* MgInAlSiS6 (P31): r²SCAN E_hull (compound itself excluded from the hull) 34 meV/atom
* TlAgS (Pnma): r²SCAN net magnetic moment μ 0.00 μB/atom
* Cu5FeRh6O13 (P-6m2), pair: Fe Rh: PET-OMATPES, in a cluster expansion on structures that the potential relaxed and DFT didn't ordering energy from an MLIP-based cluster expansion 21 meV/atom
* Na3SrCrW2ReO12 (P2/c): r²SCAN+U largest local moment 2.35 μ_B, μ_0M_s 0.00 T, energy by which FM order is favored over the best competing order -108 meV per magnetic atom